Formula  Space group  System  Functional  Remark  Result
Mg4Ba3O7  Immm  -  SevenNet-0 (machine-learned potential)  -  ΔE_f -2.20 eV/atom
Hf4N4AtBr3  Fmm2  -  optB88-vdW  -  hole eff. mass (directional harmonic avg.) 0.568 mₑ
ordered In0.25Ga0.75P0.75As0.25  R3m  biaxially strained by -1.5% in the (0001) plane  MS0  doubtful: the differences between the cells may be largely numerical noise or rounding  ΔE vs. the undeformed cell 4.077 meV/atom
VTi2Ge2Si4  C222  -  optPBE-vdW  -  cell volume per atom 14.6 Å^3/atom